First-principles data

SevenNet-0+D3(BJ) (machine-learned potential) gives Zn$_{2}$SnMgO$_{4}$ (space group Imm2) (remark: without LO-TO splitting) a top optical phonon of 560 cm-1.